the study of a defect (r2SCAN, against HSE06's band edges, with one trapped carrier's self-interaction removed) run on BiIrWO6 (Pna21), Nb on W's site finished: E_peak of the acceptor emission = 1.83 eV, classical capture barrier = 3.09 eV
DFT-PBE run on RuLaGe (#129) finished: total magnetic moment per atom = 0.00 μB per atom
DFT-r2SCAN run on Al7Cu16Sm6 (#160) (remark: 4f moments left out) finished: total magnetic moment per atom = 0.00 μB per atom
an optimally tuned hybrid (PBE-based, with a spin-orbit correction) run on InLi3Cs2O4 (#72) finished: calculated lowest direct band gap minus fundamental band gap from the optimally tuned hybrid = 0.00 eV